Computed values

orthorhombic LaFeO3 (Pnma) (start: r²SCAN) was studied in G0W0@r²SCAN, where its r2SCAN+G0W0 band gap equals 2.84 eV, its minimum direct quasiparticle gap within a single spin channel (G_0W_0, r²SCAN starting point) equals 2.86 eV, its spin splitting of the conduction band edge (r2SCAN+G0W0) equals 0.00 eV and its spin splitting ΔE$_{VBM}$ (G₀W₀/r²SCAN) equals 0.00 eV.